Crystal & System & Functional & Wiberg index of the scissile Si–O bond to the leaving group & Intrinsic atomic orbital (IAO) charge on the Si center [e] & Charge of the departing O atom in the intrinsic atomic orbital basis [e] & Si-F WBO (bond being formed) \\
\hline
first transition state in the aqueous cleavage of the Si-O bond of Si(OH)3-OHf(OH)3 (a cluster model of a silicate of Hf) by HF2⁻ & 3 further explicit waters, etchant at 1 mol/L, associative path; at this point: Si-F forms and H transfer & ωB97M-V/SMD//B3LYP-D4 & 0.71 & 1.89 & -0.94 & 0.25 \\